AlN (aluminium nitride), C-C pair (C(N)–C(N)), charge +3, Cs symmetry, atom: the other of the defect's two C, with 1 C and 4 Al as neighbours / DFT (r2SCAN) / largest principal self-force constant with all other atoms frozen: 46.4 eV/Å² / intermediate principal value of the onsite force-constant tensor Φii (all other atoms clamped): 12.3 eV/Å² / self-force constant along the softest principal axis with the rest of the lattice frozen: 5.36 eV/Å²
zircon-type hafnium orthosilicate, Si-Si pair (Si(Hf)–Si(Hf)), charge +2, C1 symmetry, atom: one of the defect's two Si, with 4 O as neighbours / DFT (r2SCAN) (remark: further local modes may be missing) / largest principal self-force constant with all other atoms frozen: 66.1 eV/Å² / intermediate principal value of the onsite force-constant tensor Φii (all other atoms clamped): 40.2 eV/Å² / self-force constant along the softest principal axis with the rest of the lattice frozen: 26.5 eV/Å²
GaAs (gallium(III) arsenide), B-O pair (B(Ga)–O(As)), charge -1, Cs symmetry, atom: the defect's O, with 1 B and 1 Ga as neighbours / DFT (r2SCAN) / largest principal self-force constant with all other atoms frozen: 45.6 eV/Å² / intermediate principal value of the onsite force-constant tensor Φii (all other atoms clamped): 5.45 eV/Å² / self-force constant along the softest principal axis with the rest of the lattice frozen: 3.52 eV/Å²
BN (F-43m), Si on B's site next to interstitial H, charge 0, C3v symmetry, atom: the defect's H, with 1 Si and 3 B as neighbours / DFT (r2SCAN) / largest principal self-force constant with all other atoms frozen: 26.3 eV/Å² / intermediate principal value of the onsite force-constant tensor Φii (all other atoms clamped): 11.8 eV/Å² / self-force constant along the softest principal axis with the rest of the lattice frozen: 11.8 eV/Å² / EZP(H) − EZP(D) in the harmonic approximation: 111 meV
beta-gallia, C-Si pair (C(O)–Si(Ga)), charge 0, at a 3-fold site of O and a 4-fold site of Ga, C1 symmetry, atom: the defect's Si, with 3 O and 1 C as neighbours / DFT (r2SCAN) / largest principal self-force constant with all other atoms frozen: 41.6 eV/Å² / intermediate principal value of the onsite force-constant tensor Φii (all other atoms clamped): 35.3 eV/Å² / self-force constant along the softest principal axis with the rest of the lattice frozen: 33.4 eV/Å²
cubic Y2O3 (Ia-3), interstitial H next to interstitial O, charge +1, C1 symmetry, atom: the defect's H, with 1 O and 3 Y as neighbours / DFT (r2SCAN) (remark: the structure may be metastable in r2SCAN) / largest principal self-force constant with all other atoms frozen: 38.4 eV/Å² / intermediate principal value of the onsite force-constant tensor Φii (all other atoms clamped): 3.31 eV/Å² / self-force constant along the softest principal axis with the rest of the lattice frozen: 2.46 eV/Å² / EZP(H) − EZP(D) in the harmonic approximation: 88 meV
monoclinic zirconium oxide, Si-Y pair (Si(Zr)–Y(Zr)), charge -1, C1 symmetry, atom: the defect's Si, with 4 O as neighbours / DFT (r2SCAN) / largest principal self-force constant with all other atoms frozen: 46.5 eV/Å² / intermediate principal value of the onsite force-constant tensor Φii (all other atoms clamped): 41.1 eV/Å² / self-force constant along the softest principal axis with the rest of the lattice frozen: 28.7 eV/Å²
molybdenite (molybdenum(IV) sulfide) (P63/mmc), P-vacancy pair (P(S)–V(Mo)), 2H polytype, at the measured lattice, charge -3, C1 but nearly Cs symmetry, atom: the defect's P, with 1 S and 2 Mo as neighbours / DFT (r2SCAN) (remark: the structure may be metastable in r2SCAN) / largest principal self-force constant with all other atoms frozen: 18.3 eV/Å² / intermediate principal value of the onsite force-constant tensor Φii (all other atoms clamped): 8.98 eV/Å² / self-force constant along the softest principal axis with the rest of the lattice frozen: 5.44 eV/Å²